{"formula": "H6N4O12", "sg": "P-1, triclinic", "xc": "r²SCAN+rVV10", "stabilisation energy of the self-trapped hole relative to the delocalised hole [eV]": 1.15, "STH level depth [eV]": 2.77}
{"formula": "CaLaBiHfO6", "sg": "R3", "xc": "r²SCAN", "stabilisation energy of the self-trapped hole relative to the delocalised hole [eV]": 0.80, "STH level depth [eV]": 1.74}
{"formula": "Na6O(SO4)2", "sg": "Fm-3m", "xc": "r²SCAN", "stabilisation energy of the self-trapped hole relative to the delocalised hole [eV]": 0.94, "STH level depth [eV]": 1.92}
{"formula": "CdF3H2NZn", "sg": "P21, monoclinic", "xc": "r²SCAN", "stabilisation energy of the self-trapped hole relative to the delocalised hole [eV]": 1.04, "STH level depth [eV]": 2.27}
{"formula": "alpha-GaGeLiO4", "xc": "r²SCAN", "stabilisation energy of the self-trapped hole relative to the delocalised hole [eV]": 0.84, "STH level depth [eV]": 2.07}
{"formula": "Al3Ge3HNa4O13 sodalite", "sg": "R3c, rhombohedral", "xc": "r²SCAN", "stabilisation energy of the self-trapped hole relative to the delocalised hole [eV]": 1.61, "STH level depth [eV]": 3.20}
{"formula": "calcium metagermanate wollastonite", "sg": "P-1, triclinic", "xc": "r²SCAN", "stabilisation energy of the self-trapped hole relative to the delocalised hole [eV]": 0.80, "STH level depth [eV]": 2.13}
{"formula": "rutile germania", "xc": "r²SCAN", "stabilisation energy of the self-trapped hole relative to the delocalised hole [eV]": 0.02, "STH level depth [eV]": 0.70}
{"formula": "F8S", "sg": "P-1, triclinic", "xc": "r²SCAN+rVV10", "stabilisation energy of the self-trapped hole relative to the delocalised hole [eV]": 0.67, "STH level depth [eV]": 1.50, "self-trapped hole (STH) migration energy [eV]": 0.11}
{"formula": "beryllium silicon nitride", "sg": "P212121, orthorhombic", "xc": "r²SCAN", "stabilisation energy of the self-trapped hole relative to the delocalised hole [eV]": 0.43, "STH level depth [eV]": 1.62}
{"formula": "double perovskite barium magnesium tungstate", "xc": "r²SCAN", "stabilisation energy of the self-trapped hole relative to the delocalised hole [eV]": 0.47, "STH level depth [eV]": 1.61}
{"formula": "AsO4Ta", "sg": "Pna21, orthorhombic", "xc": "r²SCAN", "stabilisation energy of the self-trapped hole relative to the delocalised hole [eV]": 0.54, "STH level depth [eV]": 1.72}
{"formula": "CaN9Na7O7Si8", "sg": "P1, triclinic", "xc": "r²SCAN+rVV10", "stabilisation energy of the self-trapped hole relative to the delocalised hole [eV]": 0.93, "STH level depth [eV]": 1.91}
{"formula": "Cl4Cs2Ge", "sg": "P21212, orthorhombic", "xc": "r²SCAN+rVV10", "stabilisation energy of the self-trapped hole relative to the delocalised hole [eV]": 1.05, "STH level depth [eV]": 2.50}
{"formula": "Cd(NH3)4C2O4", "sg": "P-1", "xc": "r²SCAN+rVV10", "stabilisation energy of the self-trapped hole relative to the delocalised hole [eV]": 1.01, "STH level depth [eV]": 2.79}
{"formula": "YB3O6", "sg": "Ibam", "xc": "r²SCAN", "stabilisation energy of the self-trapped hole relative to the delocalised hole [eV]": 0.52, "STH level depth [eV]": 1.70}
{"formula": "otavite (cadmium carbonate)", "xc": "r²SCAN", "stabilisation energy of the self-trapped hole relative to the delocalised hole [eV]": 0.49, "STH level depth [eV]": 1.37}
{"formula": "Cu2Al2TeS3", "sg": "C2", "xc": "r²SCAN", "remark": "no self-trapped carrier was found", "stabilisation energy of the self-trapped hole relative to the delocalised hole [eV]": 0.00}
{"formula": "O7TaY3", "sg": "C2221, orthorhombic", "xc": "r²SCAN", "stabilisation energy of the self-trapped hole relative to the delocalised hole [eV]": 0.67, "STH level depth [eV]": 1.91}
{"formula": "BN", "sg": "R3m", "xc": "r²SCAN+rVV10", "remark": "no self-trapped carrier was found", "stabilisation energy of the self-trapped hole relative to the delocalised hole [eV]": 0.00}
{"formula": "sodium cyanamide", "sg": "C2/m, monoclinic", "xc": "r²SCAN", "stabilisation energy of the self-trapped hole relative to the delocalised hole [eV]": 0.54, "STH level depth [eV]": 1.36}
{"formula": "BaGe3O7", "sg": "P21", "xc": "r²SCAN", "stabilisation energy of the self-trapped hole relative to the delocalised hole [eV]": 1.04, "STH level depth [eV]": 2.45}
{"formula": "InAs3O9", "sg": "Pna21", "xc": "r²SCAN", "stabilisation energy of the self-trapped hole relative to the delocalised hole [eV]": 1.01, "STH level depth [eV]": 2.39}
{"formula": "B15Cu15InLiS32", "sg": "P-4, tetragonal", "xc": "r²SCAN", "remark": "no self-trapped carrier was found", "stabilisation energy of the self-trapped hole relative to the delocalised hole [eV]": 0.00}